PET-OMat-S (machine-learned potential) run on SnGeSi2C2 [I-4m2, #119], superlattice, 1/1 stacking finished: elastic constant C11 = 219.4 GPa, elastic constant C12 = 17.01 GPa, elastic constant C13 = 43.82 GPa, elastic constant C33 = 145.1 GPa, elastic constant C44 = -17.29 GPa, highest zone-center phonon frequency of the computed cell = 752.8 cm^-1
PBEsol run on TiVB2 [Amm2, #38], superlattice, 3/3 stacking finished: mean atomic volume = 9.6 Å3/atom
LAK run on Cs2Pb2AsP [R3m, #160], superlattice, 2/2 stacking finished: electron band mass = 0.58 mₑ
PBEsol+DMFT run on MnVRh2 [P4/mmm], 3 + 3 superlattice (remark: not the ground state) finished: max. long-lived d moment (PM state) = 3.417 Bohr magnetons, largest instantaneous d-shell moment m_inst = 3.619 Bohr magnetons
PET-MAD-S 1.6 (machine-learned potential) run on Nb5Cu [Cmmm, #65] finished: bulk elastic modulus = 143 GPa
PBEsol run on NdYGa4Sb2 [P4/mmm, #123], superlattice, 2/2 stacking (remark: doubtful: the cells may be in different spin or electronic states, so their differences needn't come from the stated change) finished: formation energy per atom = -0.56 eV/atom
r2SCAN run on Zr2CdC [Cmcm, #63] finished: a-axis length = 3.322 Å, b-axis lattice constant = 18.30 Å, lattice parameter c = 4.683 Å, ρ = 7.157 g/cm³, average nearest-neighbor distance = 2.415 Å, average nearest-neighbor distance around Zr (CN = 2) = 2.287 Å
r2SCAN run on MgSiSb2 [I-42d] finished: hole effective mass (harmonic mean over directions) = 0.196 mₑ